First-principles data

crystal, space group, system, method, remark, result
amorphous indium zinc oxide with an atomic In:Zn ratio of 2:1, -, "In atom (bonded to 6 O; 3.89 Å from the defect) at an O vacancy holding one H (charge +1; as H on metal; the missing O was bonded to 2 In and 2 Zn; nearest metals Zn at 2.2 Å, Zn at 2.3 Å, In at 2.3 Å, In at 2.6 Å and In at 3.0 Å)", LAK on r²SCAN geometries, "such values missed their lab check, which had only other elements; a learned potential made the glass", C_Q (e²qQ/h) of ¹¹⁵In 159 MHz
non-crystalline La2Si2O7, -, "reaction Si-O + HF → Si-F + H-O of one molecule with one Si-O bond, site selected as typical, Si–O distance 1.66 Å, first shell of 4 O for the attacked Si and 2 Si for the leaving O, Si–O–Si = 118°", r²SCAN on r²SCAN+rVV10 geometries, not checked against measurements; a learned potential made the glass; other bonds change too; the search is unsure in glasses with a metal, reactant complex energy with respect to the isolated molecule and the empty glass 0.20 eV
amorphous InGaZnO4 with 6.9 OH per nm², -, "band of the Ga-O stretch of OH bonded to Ga (the lower in wavenumber of 2 such; one mode per cell) at the reacting site before the step O-GaMe2* + H2O → O-GaMe(OH)* + CH4 (earlier: GaMe3 binds at O-H and loses Me as CH4), 1.2 nm² cell", DFT (PBEsol), "such values missed their lab check in r2SCAN+rVV10; one small patch, and a learned potential made the glass; noisy force constants", vibrational frequency in the harmonic approximation 606 cm-1
ordered Hf0.5Zr0.5O2, #4, "Bi on the Hf site (BiHf), alloy with ordered site occupancies", G0W0@r²SCAN + r²SCAN relaxation energies, "spin-orbit coupling matters here, and is left out; the host's gap may be too narrow; not converged with the cell's size; not checked against measurements", (+/−) level relative to the valence band maximum 1.90 eV
"breaking of the Si-O bond in a cluster model of SiO2, SiF3-OSiH3, on reaction with HF in the aqueous phase", -, "1 additional explicit water molecule(s), etchant 1 mol/L, associative pathway", DLPNO-CCSD(T)/CBS//B3LYP-D4 plus ωB97M-V/SMD solvation, "this method missed its lab check; no saddle was found, so a constrained structure stands in for it", "ΔG(TS3, Si–O cleavage) vs. separated reactants at 25 °C 35.2 kJ mol⁻¹"
bare β-Ga2O3(010), -, "etch step *OH + *OH → *O + H2O(g) (H2O forming from OH and a neighbouring OH; once the site has reacted with 2 HCl), 1.37 nm² cell", HSE06-D3(BJ)//r²SCAN+rVV10, "not checked against measurements; includes a rearrangement after desorption; the surface is metastable, as it has a lower form", energy required to desorb the volatile reaction product 1.38 eV
low-cristobalite SiO2(101) (single-silanol coverage: 4.9 nm⁻²), -, "band of the O-H stretch of weakly hydrogen-bonded OH bonded to Si (the 3rd highest in wavenumber of 3 such; one mode per cell) at the reacting site after the step O-H* + HfI4 → O-HfI3* + HI, supercell cross-section 1.6 nm²", HSE06-D3(BJ), the product may have lower forms, d_avg of the bonds involved in the stretching mode 0.966 angstrom
InAlP2 (P-4m2) with C on 6.25% of the In sites (6.8×10²⁰ cm⁻³), -, "ordered alloy, periodic array of neutral dopants, at the undoped r2SCAN lattice, site symmetry m, no spin-orbit coupling", LAK on r²SCAN geometries, "not checked against measurements; another form is close in energy, and other methods may prefer it", "calculated mean energy of the in-gap dopant band (minority spin, VBM = 0) 1.65 eV; calculated minimum energy E_min of the impurity-derived minority-spin gap states (vs. VBM) 1.58 eV; calculated upper edge of the minority-spin impurity band in the gap, measured from the valence band maximum 1.69 eV; occupancy of the minority-spin in-gap impurity band 0.0 %; in-gap IB weight on C (minority spin, ↓) 37 %; in-gap IB weight on the NN atoms of C (minority spin, ↓) 20 %"
initially clean Ru(0001) with 5.3 O atoms added per nm², -, "recoil ejection of O from the surface, O recoil perpendicular to and away from the surface, outermost site, 3 O–Ru surface bonds, cell area 0.76 nm², 0 K", r²SCAN+rVV10 on r²SCAN geometries, the same calculation in r2SCAN missed its lab check on differences between elements' cohesive energies, frozen-geometry removal energy E_rem of neutral O 5.50 eV
Cl_Si at the Σ11 (113)[1-10] symmetric tilt grain boundary in CaF2-type CoSi2, -, "replacing the most tightly squeezed silicon atom, one solute atom for every 0.94 nm²", DFT (r2SCAN), not checked against measurements; may not be fully relaxed, E_seg relative to a substitutional site in bulk CoSi2 (negative if bound) -0.18 eV
single interstitial Zn atom in a-WO3, -, "charge state +2, averaged over cells", DFT (r2SCAN), a learned potential made the glass, Q_Bader(Zn) at the saddle point of the migration path 1.46 e; M_tot at the migration TS 0.0 Bohr magnetons; d_NN(Zn) at the migration transition state 1.88 angstrom; glass strain energy at the top of the migration barrier 2.23 eV
I loss from SiI2N(C(CH3)(NCH(CH3)2))(CH(CH3)2)* to give SiIN(C(CH3)(NCH(CH3)2))(CH(CH3)2)* + I* on CoSi(100) (Co/Si-terminated), -, -, rev-vdW-DF2, "close to its periodic image, so may depend on the cell's size", "length of the breaking Si-I bond in the transition state 3.88 angstrom; modulus of the imaginary harmonic frequency of the transition structure on a rigid slab 27 cm-1; Q_ads^TS (Bader, net) -0.34 e; E_ZPE(TS) − E_ZPE(IS) -0.01 eV"
cubic yttrium sesquioxide, #206, "F on the O site next to Ge on the Y site (FO–GeY), lowest-energy configuration for each charge state", hybrid DFT (HSE06), its two charges lie on unlike sites or axes; not checked against measurements, (2+/0) level relative to the valence band maximum 3.33 eV; pressure coefficient of ε(+2/0) − E_V 43 meV/GPa; pressure coefficient of the depth of the (+2/0) charge transition level below the conduction band edge -14 meV/GPa
bare Rh(111) surface, -, "ordered monolayer of the carboxylic acid C7H5F9O2 (R-COOH → RCOO* + ½ H2, R = 1H,1H,2H,2H-perfluorohexyl), molecular coverage 2.3 nm⁻², 1 per periodic cell", r²SCAN+rVV10 on rev-vdW-DF2 geometries, this kind of calculation missed its lab check; such changes were mostly too negative, work-function modification Δϕ due to the coating -0.70 eV
c-boron nitride, -, "interstitial Ti atom (Ti_{i}), defect conc. 1E20/cm³, charge 0", PBEsol (partly with r²SCAN force constants) + T-matrix and Boltzmann transport, "the same calculation in r2SCAN missed its lab check; from a small supercell, whose images affect the defect strongly", mean phonon-defect scattering rate τ⁻¹ at a frequency of 3 THz 0.77 ns⁻¹; mean phonon-defect scattering rate τ⁻¹ at a frequency of 4 THz 2.8 ns⁻¹; mean phonon-defect scattering rate τ⁻¹ at a frequency of 6 THz 28 ns⁻¹; mean phonon-defect scattering rate τ⁻¹ at a frequency of 8 THz 340 ns⁻¹; mean phonon-defect scattering rate τ⁻¹ at a frequency of 12 THz 210 ns⁻¹; mean phonon-defect scattering rate τ⁻¹ at a frequency of 16 THz 230 ns⁻¹
S occupying Si sites at the coincidence-lattice interface of tetragonal MoSi2(110) against Ti-terminated TiN(111), -, "solute coverage 1 atom per 0.71 nm², 4:9 coincidence cell, 0.1° rotation, TiN strained 0.9% and 0.6%", DFT (r2SCAN), "not checked against measurements; an idealized interface, with no sites tried inside the TiN; the conductor would break within itself first", "ΔE_FS of a substitutional solute, bulk MoSi2 site to MoSi2 fracture surface (negative if bound) -2.57 eV"